Within SCAN+rVV10, the (110) surface of cubic ruthenium palladium phosphide RuPdP (space group F-43m) (9.8 Å thin film) is found to have a work function of 4.82 eV.
The (010) surface of orthorhombic Ir2Ni intermetallic (space group Immm) (12.9 Å thin film) was studied in rev-vdW-DF2, where its work function equals 5.74 eV.
The (11-20) surface of trigonal titanium tungsten nitride TiWN2 (space group P3m1) (7.6 Å thin film) was studied in DFT (PBEsol), where its work function equals 3.68 eV.
The (110) surface of inverse Heusler Mn2FeAl (8.0 Å thin film) was studied in DFT (PBEsol) (remark: doubtful), where its work function equals 4.97 eV.
Within DFT (PBEsol), the (100) surface of tetragonal MnRh5Cu2 intermetallic (space group I4/mmm) (9.4 Å thin film) is found to have a work function of 4.98 eV.
Within rev-vdW-DF2, the (11-20) surface of hexagonal ordered Ba0.5Ca0.5As (space group P-6m2) (9.4 Å thin film) is found to have a work function of 2.69 eV.
Within HSE06 hybrid DFT, the (10-11) surface of rhombohedral RuCo6 intermetallic (space group R-3) (12.4 Å thin film) is found to have a work function of 4.38 eV.
Within r2SCAN meta-GGA, the (010) surface of monoclinic Ru3Pt2Ni intermetallic (space group Cm) (4.1 Å thin film) (remark: doubtful) is found to have a work function of 4.79 eV.
The (001) surface of monoclinic titanium tungsten oxide TiWO3 (space group C2/m) (13.3 Å thin film) was studied in DFT-LDA, where its work function equals 3.28 eV.
Within r2SCAN meta-GGA, the (11-20) surface of rhombohedral Bi2Sb2Te3 (space group R-3m) (10.9 Å thin film) is found to have a work function of 4.51 eV.
A thin film exposing the (110) face of VPd2Cu intermetallic (approximately 8 Å thick, with Li on the outermost Cu sites) was studied in r2SCAN meta-GGA, where its work function equals 3.92 eV.
Within vdW-DF2, the (110) surface of cubic NbCo2Cu intermetallic (space group Fm-3m) (10.2 Å thin film) is found to have a work function of 4.48 eV.
Within DFT (PBEsol), a (11-20) film of Pt2Al3 (about 8 Å thick, with Cu for the outermost Al) is found to have a work function of 4.78 eV.
The (11-20) surface of rhombohedral ordered HfAs0.5P0.5 (space group R3m) (10.9 Å thin film) was studied in mBEEF, where its work function equals 4.00 eV.
The (110) surface of Mg2Y2Cu (space group Ibam) (11.5 Å film) was studied in HSE06 hybrid DFT, where its work function equals 3.37 eV.
The (001) surface of tetragonal TiNb intermetallic (space group P4/nmm) (19.3 Å thin film) was studied in r2SCAN+rVV10, where its work function equals 3.44 eV.